DFT-PBEsol run on rhombohedral Na2HCl (space group R-3m), under biaxial strain of -2.4% in the (0001) plane, other dimensions fixed finished: static dielectric constant = 7.7
DFT-PBE run on trigonal Ga5AlP6 (space group P3m1) finished: static dielectric constant = 12.2
DFT-r2SCAN run on rhombohedral MgZnO2 (space group R-3m), +1.5% uniaxial deformation along [11-20] finished: static dielectric constant = 16.5
DFT-PBEsol run on alpha-quartz SiO2, +1% uniaxial deformation along [0001] finished: static dielectric constant = 4.6 [experiment: unstrained SiO2 (quartz, P3121): static permittivity = 4.52]
PBE+D3(BJ) run on ice VIII (H2O), under biaxial strain of +1% in the (001) plane, other dimensions fixed finished: static dielectric constant = 4.6 [experiment: unstrained H2O (ice, P63/mmc): static permittivity = 96.4 (255 K, at 40-80 Hz)]
DFT-PBE run on hexagonal SnSiC2 (space group P6_3mc), -1.5% uniaxial deformation along [0001] finished: static dielectric constant = 12.1
DFT-PBE run on rhombohedral ScInGa2O6 (space group R3), (0001) biaxial strain, ε = +0.8% finished: static dielectric constant = 18.4
DFT-PBEsol run on CuAlTi2O6 (space group R3), +2.4% biaxial strain in the (0001) plane, other dimensions held (remark: doubtful) finished: static dielectric constant = 33.9
DFT-PBE run on ScInN2 (space group R-3m) finished: static dielectric constant = 49.9
PBE+D3(BJ) run on monoclinic AgInCl4 (space group C2/m), (100) biaxial strain, ε = -0.75% finished: static dielectric constant = 7.1
DFT-PBE run on wurtzite SnC (space group P63mc) (remark: doubtful) finished: static dielectric constant = 14.2
DFT-PBEsol run on tetragonal Hf2TiSiO8 (space group I-4m2), [110], [001] shear strain component = +3.6% finished: static dielectric constant = 16.6
DFT-PBEsol run on monoclinic Al8As7Sb (space group Pm), (001) biaxial strain, ε = +2% (remark: doubtful) finished: static dielectric constant = 12.2
DFT-PBEsol run on rock-salt LiCl (space group Fm-3m), under uniaxial strain of +1.6% in the [001] direction, other dimensions fixed finished: static dielectric constant = 12.4 [experiment: unstrained LiCl (Fm-3m): static permittivity = 11.989 (300 K)]
DFT-PBE run on Cd2Zn2S3Se (space group P3m1), on the lattice of Mg2Zn2S3Se (remark: doubtful) finished: static dielectric constant = 9.3
DFT-PBEsol run on InAl2As3 (space group Imm2) (remark: doubtful) finished: static dielectric constant = 13.3
DFT-PBEsol run on rhombohedral YInGa2O6 (space group R3), lattice parameters set to ScInGa2O6 values finished: static dielectric constant = 14.0
DFT-PBEsol run on orthorhombic ScAlN2 (space group Pna2_1), under biaxial strain of -2.25% in the (100) plane, other dimensions fixed finished: static dielectric constant = 13.4
DFT-PBEsol run on SnSi7C8 (space group Pm) finished: static dielectric constant = 11.1
DFT-PBEsol run on cassiterite (SnO2) (remark: doubtful) finished: static dielectric constant = 12.3 [experiment: static permittivity = 12.6]
DFT-r2SCAN run on trigonal Sc3AlIn2N6 (space group P31m), lattice parameters set to Ga3AlIn2N6 values finished: static dielectric constant = 10.4
DFT-PBEsol run on monoclinic Ga2Al3Sb5 (space group C2) (remark: doubtful) finished: static dielectric constant = 15.4
DFT-PBE run on β-Si3N4 (space group P63/m), +1.5% biaxial strain in the (0001) plane finished: static dielectric constant = 8.3 [experiment: unstrained Si3N4 (P63/m): static permittivity = 7.9 (ceramic, hot-pressed, at 10 GHz)]
DFT (LDA) run on Cs2ClI (space group R-3m) finished: static dielectric constant = 5.4
DFT-PBEsol run on BaH2 (space group Pnma), -2.4% uniaxial strain along [100] finished: static dielectric constant = 10.7
DFT-PBEsol run on double perovskite Ba2ScNbO6 (space group Fm-3m) finished: static dielectric constant = 51.5 [experiment: Ba2ScNbO6 (phase not stated): static permittivity = 35.7 (ceramic, microwave)]
DFT-PBEsol run on rock-salt BaTe finished: static dielectric constant = 12.8
PBE+D2 run on LiBr (space group P63/mmc), -3% biaxial strain in the (10-10) plane finished: static dielectric constant = 6.2 [experiment: unstrained LiBr (Fm-3m): static permittivity = 13.25]
DFT-PBE run on rhombohedral MgCdS2 (space group R-3m), (0001) biaxial strain, ε = +1.5% finished: static dielectric constant = 28.4
PBE+D3(BJ) run on rhombohedral MoSeTe (space group R3m) finished: static dielectric constant = 17.9
DFT-PBEsol run on anatase TiO2, initial space group C2/c finished: static dielectric constant = 48.5 [experiment: static permittivity = 31 (anatase, average over directions)]
DFT (LDA) run on chalcopyrite AgAlTe2, under uniaxial strain of +3% in the [100] direction, other dimensions fixed (remark: doubtful) finished: static dielectric constant = 11.2